Calculated properties

With r2SCAN, we obtain for Zn substituting for Al at the Σ5 (210)[001] symmetric tilt grain boundary in L1_2-Al3Sc (Al-site substitution at the site of greatest compression, GB area per solute 1.12 nm²) (remark: not checked against measurements) a solute binding energy relative to a substitutional site in bulk Al3Sc, negative if bound of 0.00 eV.